DFT results

Task: estimate the r2SCAN+rVV10 result for hexagonal TaNbN2 (tantalum niobium nitride) (P-6m2, hexagonal).
Answer: theoretical band-gap energy 0.00 eV

Task: estimate the DFT (PBEsol) result for orthorhombic Fe-Co-Pt-Ni compound FeCoPtNi (Pmmm, orthorhombic) ([010] axis strained uniaxially by -0.5%).
Answer: maximum first-shell Pt–neighbour separation r_max 2.575 Å and strain averaged over the two transverse directions 0.191 %

Q: What does DFT (PBEsol) give for cubic Rb2S?
A: The isotropic shear modulus μ (Hill approximation) is 8.03 GPa, the VRH Young's modulus is 20.92 GPa, the C11 is 31.35 GPa, the C12 is 10.80 GPa and the C44 is 6.81 GPa.

Q: What does MACE-MPA-0 (machine-learned potential) give for monoclinic Mg5HgO6 (magnesium mercury oxide) (P2/m, monoclinic)?
A: The E_form is -2.33 eV atom⁻¹.

Task: estimate the SevenNet-l3i5 (machine-learned potential) result for MnP-type FeAs (Pnma) (-1.5% biaxial strain in the (100) plane).
Answer: E(ε) − E(0) 1.976 meV atom⁻¹ and half-trace of the in-plane stress tensor (compression negative) -1.689 GPa

Q: What does DFT (PBE) give for Ti2Ga (P63/mmc)?
A: The lattice constant a is 4.528 Å, the unit-cell edge length c is 5.467 Å, the mass per unit volume is 5.661 g/cm³ and the mean nearest-neighbour (NN) spacing is 2.654 Å.
Experimentally, it has a = 4.51 Å (NiAs type).

Q: What does DFT (PBEsol) give for SrAl2GeO6 (P4/mmm) (at 2 GPa)?
A: The cell volume per atom is 10.3 Å3/atom.

Task: estimate the MACE-MPA-0 (machine-learned potential) result for monoclinic PtPdSi2 (platinum palladium silicide) (P2_1/m, monoclinic) ((001) in-plane biaxial strain of -3%).
Answer: E(ε) − E(0) 20.63 meV atom⁻¹ and half-trace of the in-plane stress tensor (compression negative) -7.616 GPa